DFT results

* InPdSr [C2/m]: AM05 (remark: doubtful: it includes the strain energy of another functional's geometry) formation energy per atom -0.57 eV atom⁻¹
* SnRhMnTi [F-43m]: MACE-MPA-0 (machine-learned potential) formation energy per atom -0.43 eV atom⁻¹
* In2ZnSiN4 [I-42m]: WC (remark: doubtful: it includes the strain energy of another functional's geometry) formation energy per atom -0.37 eV atom⁻¹
* AgGaSe2 [P-4m2]: r²SCAN formation energy per atom -0.51 eV atom⁻¹; vs measured: AgGaSe2 (I-42d): formation enthalpy = -239.4 kJ/mol (298 K, EMF)
* Ru4SnN2O [P-6m2]: WC (remark: doubtful: it includes the strain energy of another functional's geometry) formation energy per atom 0.26 eV atom⁻¹
* PdPt3Y2Si2 [P3m1]: PET-OMAD-S (machine-learned potential) formation energy per atom -1.06 eV atom⁻¹
* CsO4I [F-43m]: HSE (remark: doubtful: two programs disagree under PBEsol) formation energy per atom -0.63 eV atom⁻¹
* Co2SnPb3 [Fmm2]: PET-OMat-S (machine-learned potential) formation energy per atom 0.23 eV atom⁻¹
* Pb3Sn2Si3 [R3m]: vdW-DF3-opt1 (remark: doubtful: it includes the strain energy of another functional's geometry) formation energy per atom 0.27 eV atom⁻¹
* Ga2PdRh3 [P2/m]: GGA-PBEsol formation energy per atom -0.46 eV atom⁻¹
* AuCaAs [P-6m2]: mBEEF formation energy per atom -1.02 eV atom⁻¹
* D019 SnTi3 [P6_3/mmc]: optB88-vdW formation energy per atom -0.27 eV atom⁻¹
* Al4InP5 [I-4]: LDA formation energy per atom -0.53 eV atom⁻¹
* Sn2SrBaS6 [Amm2]: r²SCAN formation energy per atom -1.26 eV atom⁻¹
* NbHfLaO6 [P-31c]: SevenNet-l3i5+D3(BJ) (machine-learned potential) formation energy per atom -3.23 eV atom⁻¹
* Al3CuAu2 [P-3m1]: MACE-MPA-0 (machine-learned potential) formation energy per atom -0.24 eV atom⁻¹